P4/mbm Hf3Si2 (110)/F-43m AlAs (110) interface by r²SCAN+rVV10 -> shortest film–substrate distance 2.57 Å, interface dipole potential step ΔV -0.31 eV
P63/mmc TaS2(0001) on Fm-3m CeO2(111) by r²SCAN+rVV10 (remark: this method failed a lab check: work of separation) -> interface separation energy 0.37 J m-2
Zn (0001) on a X1 oxyorthosilicate-structured La2SiO5 (−101) substrate by r²SCAN+rVV10 -> interfacial separation 2.30 Å
Pm-3n V3Sn(110) on F-43m AlSb(110) by r²SCAN+rVV10 with HSE06 band edges (remark: this method failed a lab check: a barrier's change between two metals on one substrate) -> Schottky barrier Φ_n 0.85 eV, Schottky barrier Φ_p 0.71 eV
ZnO (0001)/AuCu interface by DFT-r2SCAN -> interfacial energy γ 0.90 J m-2
P63/mcm Hf5Al3N (10-10)/Fm-3m K2Te (110) interface by r²SCAN+rVV10 (remark: this method failed a lab check: work of separation) -> interface separation energy 0.75 J m-2
P42/mnm GeO2(110) on F-43m GaSb(110) by r²SCAN+rVV10 with HSE06 band edges -> VBO (film − the substrate) -3.67 eV, CBO (film − the substrate) -0.54 eV
RuAl(110) on K-ended KMgF3(001) (cubic perovskite structure) by r²SCAN+rVV10 (remark: the interface didn't stay intact) -> interfacial separation 2.60 Å